Calculated properties

B1 Cu2 Pd6 (Fm-3m, cubic), Ag replacing Pd (Ag_{Pd}), site fraction 1/24 by HISS (remark: doubtful) → density of states within about 0.4 eV of the Fermi level 0.239 states/eV per atom
Al4 Pt4 Sr3 (I-42m, tetragonal), neutral Al on the Pt site (Al_{Pt}), periodic cell with 33 atoms by HSE06 → density of states within about 0.4 eV of the Fermi level 0.340 states/eV per atom
Pt1 Rh2 Y5 (Fmmm, orthorhombic) by r2SCAN → density of states within about 0.4 eV of the Fermi level 0.772 states/eV per atom
Ge4 Hf2 Ta3 (P21/c, monoclinic), Sb replacing Ge (Sb_{Ge}) (next to 1 Ge, 4 Hf and 4 Ta), site fraction 1/16 by r²SCAN-L → density of states within about 0.4 eV of the Fermi level 0.397 states/eV per atom
Ag1 Ca1 Cu3 Ni1 (Cm, monoclinic) by r2SCAN → density of states within about 0.4 eV of the Fermi level 0.341 states/eV per atom, shear modulus (Hill average) 47.59 GPa, Young's modulus (Hill average) 124.6 GPa, energy of mixing from CaAgCu4 and CaAgNi4 in the F-43m structure -17.11 meV/atom, Poisson's ratio (Hill average) 0.309, longitudinal speed of sound in a polycrystal 4.777 km/s
Y5Ge3 (P63/mcm), Cd substituting for Ge, 1 in 12 by r²SCAN+D3(BJ)-ATM → density of states within about 0.4 eV of the Fermi level 0.584 states/eV per atom
Sn1 Y6 Zn5 (Immm, orthorhombic), neutral B in an interstitial position (B_{i}), periodic cell with 24 atoms by LDA → density of states within about 0.4 eV of the Fermi level 0.717 states/eV per atom
Cr1 Mo3 Ti2 V10 (Pmmm, orthorhombic) by HISS → density of states within about 0.4 eV of the Fermi level 0.899 states/eV per atom, energy of mixing from TiV5Mo2 and TiV5Cr2 in the I4/mmm structure -0.201 meV/atom
B1 Ru1 Ta1 (Pmma, orthorhombic), neutral vacancy on the B sublattice (V_{B}) (9-fold site), periodic cell with 36 atoms by SOGGA11 → density of states within about 0.4 eV of the Fermi level 0.429 states/eV per atom
C15 TiCo2 by AM05 → density of states within about 0.4 eV of the Fermi level 1.429 states/eV per atom
Al1 Ni1 Ti2 (I4/mmm, tetragonal), neutral vacancy on the Al sublattice (V_{Al}), periodic cell with 32 atoms by optPBE-vdW → density of states within about 0.4 eV of the Fermi level 1.112 states/eV per atom
B3 C3 Si4 Ti10 (P2/m, monoclinic) by rMS-RPBEl → density of states within about 0.4 eV of the Fermi level 0.317 states/eV per atom
Ta4Mo2RuCo (R-3m) by HSE06 → density of states within about 0.4 eV of the Fermi level 0.289 states/eV per atom, spin polarisation near the Fermi level 23.72 %, largest spin moment on one atom 1.837 μB
L12 PdCu3 (Pm-3m, cubic), Ta replacing Pd (Ta_{Pd}), site fraction 1/8 by HSE06 → density of states within about 0.4 eV of the Fermi level 0.257 states/eV per atom
Fe5CoNi4 (P4/mmm) by r2SCAN → density of states within about 0.4 eV of the Fermi level 0.641 states/eV per atom, spin polarisation near the Fermi level -60.72 %, largest spin moment on one atom 2.864 μB
As2 Ni4 Sc1 (P42/mnm, tetragonal) by HSE06 → density of states within about 0.4 eV of the Fermi level 0.487 states/eV per atom